Computed values

a PdCrSbO6(110) slab in No. 102 (3 O termination above Pd2Cr2Sb2O6) was studied in r²SCAN+U, where its depth of empty surface states below the conduction band minimum equals 0.16 eV and its tensile surface stress τ averaged over in-plane directions equals 1.6 N/m.